DFT results

Compound; Space group; Case; Theory; Change in volume [%]
Ba₂TiSnO₆; P4/mmm; at 8 GPa; PBEsol; -4.282